HSE06 on r²SCAN geometries predicts that an In atom (bonded to 5 O at 2.07 to 2.21 Å) in InGaZnO₄ (amorphous, low density, 5.24 g/cm³) (pristine structure from quench run 2) (remark: such values missed their lab check, which had only other elements; a learned potential made the glass) has a ¹¹⁵In quadrupolar coupling constant C_Q of -109 MHz.